{"compound": "Au4In2Sn", "space_group": "R-3m, rhombohedral", "method": "r²SCAN", "unscreened free-electron (Drude) plasma energy [eV]": 6.52, "lowest of the three principal unscreened plasma energies [eV]": 6.46, "lowest bulk plasmon energy [eV]": 10.16, "plasmonic quality factor −ε1/ε2 at 633 nm": 1.9, "solar absorptance of an opaque sample [%]": 17, "visible transmittance T_vis at a film thickness of 10 nm [%]": 21}
{"compound": "Ba4TiN4", "space_group": "P-1, triclinic", "method": "r²SCAN", "V/N [Å³ per atom]": 21}